Computed values

According to PBE+U, Mg9Gd2Os4Zn8 in I-42m, no. 121 has a net magnetic moment μ of 0.7 Bohr magnetons per atom. At the PBEsol level, Cd5S2Se2Te in R-3m shows a density of 6.813 g/cm³, an average nearest-neighbor distance of 2.778 Å, a lattice constant a of 3.953 Å, a lattice parameter c of 49.26 Å and a ⟨d⟩ from the Cd site to its 6 NNs of 2.814 Å.